Q: What does r2SCAN meta-GGA give for ZnMnO2 (space group Pna21)?
A: The G-modulus is 30 GPa and the Young modulus is 84 GPa.

Q: What does r2SCAN meta-GGA give for Ta3MoNi2B4 (space group Pmm2)?
A: The G-modulus is 202 GPa and the Young modulus is 494 GPa.

Q: What does r2SCAN meta-GGA give for orthorhombic CuV<sub>5</sub>B<sub>6</sub> (space group Amm2)?
A: The G-modulus is 211 GPa and the Young modulus is 501 GPa.

Q: What does r2SCAN meta-GGA give for Sc2AlO (space group P63/mmc)?
A: The G-modulus is 83 GPa and the Young modulus is 201 GPa.

Q: What does r2SCAN meta-GGA give for orthorhombic BePtTa (space group Pnma)?
A: The G-modulus is 99 GPa and the Young modulus is 261 GPa.

Q: What does r2SCAN meta-GGA give for Bi2Mg4O9 (space group P-3c1)?
A: The G-modulus is 77 GPa and the Young modulus is 195 GPa.

Task: estimate the r2SCAN meta-GGA result for hexagonal Hf<sub>3</sub>SiC<sub>2</sub> (space group P6<sub>3</sub>/mmc).
Answer: G-modulus 137 GPa and Young modulus 332 GPa

Task: estimate the r2SCAN meta-GGA result for tetragonal Mg<sub>5</sub>Li<sub>2</sub>S<sub>6</sub> (space group P4<sub>2</sub>/nmc).
Answer: G-modulus 23 GPa and Young modulus 62 GPa

Task: estimate the r2SCAN meta-GGA result for hexagonal Fe<sub>3</sub>Mn<sub>2</sub>Ge (space group P6<sub>3</sub>/mmc).
Answer: G-modulus 77 GPa and Young modulus 191 GPa

Task: estimate the r2SCAN meta-GGA result for tetragonal Ni<sub>2</sub>YSi<sub>2</sub> (space group P4/nmm).
Answer: G-modulus 77 GPa and Young modulus 196 GPa

Q: What does r2SCAN meta-GGA give for rhombohedral W<sub>8</sub>Ge (space group R-3)?
A: The G-modulus is 125 GPa and the Young modulus is 330 GPa.

Q: What does r2SCAN meta-GGA give for orthorhombic V<sub>11</sub>TiB<sub>8</sub>C<sub>4</sub> (space group Cmmm)?
A: The G-modulus is 177 GPa and the Young modulus is 439 GPa.